Computed values

According to r²SCAN, Na2MgSiS4 (I-4, #82) has a high-frequency dielectric constant of 3.65, a lowest zone-center optical phonon frequency of 79 cm⁻¹, a max. Gamma-point phonon frequency (incl. LO/TO splitting) of 561 cm⁻¹ and an average frequency of the IR-active modes of 118 cm⁻¹.
According to r²SCAN, TbHo2BiO3 (C2/m, #12) (temperature: 300) has a max. principal κL (300 K, BTE, r2SCAN) of 2.74 W/m-K, an isotropic average of the lattice thermal conductivity tensor at room temperature without isotopic disorder (phonon Boltzmann equation, r2SCAN meta-GGA) of 2.04 W/m-K, a four-phonon scattering fraction for heat-carrying modes at room temperature from the Boltzmann transport equation with r2SCAN of 18 %, a phonon mean free path at 50% cumulative lattice thermal conductivity at room temperature (BTE, r2SCAN) of 22.5 nm, a lattice thermal conductivity along the a axis at room temperature from the Boltzmann transport equation with r2SCAN of 1.88 W/m-K and a b-axis lattice thermal conductivity at room temperature from the Boltzmann transport equation with r2SCAN of 2.74 W/m-K.
According to linear response in PBEsol, AcIrIn5 (P4/mmm, #123) has a λ of 0.30.
At the PBEsol, for the best-conducting or the mean polarisation level, Ba3Ca4Pt (R-3m, #166) (wavelength: 800, thickness: 10) shows a first plasmon energy Ep (best-conducting or mean polarisation) of 6.60 eV.
According to r²SCAN, Y2Ir (Pnma, #62) has a formation enthalpy of -0.7 eV/atom.
According to HSE06, AgGaSiTe4 (I-4, #82) has a theoretical minimum direct band gap of 2.15 eV.
According to HSE06+D3, MgIn2Se4 (R-3m) has a formation enthalpy of -0.9 eV/atom.
At the DD-r2SCANH with spin-orbit coupling level, MgGa2SiN4 (Pmn21, #31) shows a theoretical energy gap of 5.2 eV.
At the r²SCAN level, ReAl3B8 (R-3m, #166) shows a V/N of 9 Å³/atom.
At the r²SCAN level, InSn2Ta3O10 (P4/mmm, #123) shows a magnetic moment of 0.0 μB/atom.
According to r²SCAN, FeRhIr4 (Pmmm, #47) has a formation enthalpy of 0.0 eV/atom.
According to r²SCAN, ScAl2N3 (Cmc21, #36) has a crystal density of 3.39 g/cc and a cohesive energy of 5.96 eV/atom.
According to r²SCAN, KNa2AgO2 (Pnnm, #58) has a V/N of 18 Å³/atom.
According to r²SCAN, Na4BeAs2 (R-3m, #166) has a V/N of 25 Å³/atom.
According to r²SCAN, LuCo4B4 (P42/n) has a V/N of 10 Å³/atom.
At the r²SCAN level, ordered Mg0.5Hg0.5CO3 (R-3, #148) shows a magnetic moment of 0.0 μB/atom.